Calculated properties

| compound | space group | theory | mixing energy relative to SnC and SnGe in the F-43m structure [meV/atom] |
|---|---|---|---|
| Sn4GeC3 | P-43m | PBE | 218.8 |
| Sn4Ge3C | P-43m | PET-OMAD-S (machine-learned potential) | 114.2 |